First-principles data

Crystal & Space group & Functional & Bulk modulus [GPa] \\
\hline
monoclinic SrCa$_{4}$MgO$_{6}$ & C2/m & SevenNet-l3i5+D3(BJ) (machine-learned potential) & 105 \\